DFT-r2SCAN predicts that gallium(III) antimonide (F-43m, cubic) ((110) equi-biaxial tensile straining with free Poisson relaxation perpendicular to the plane) has a biaxial modulus (at small strain) of 117 GPa.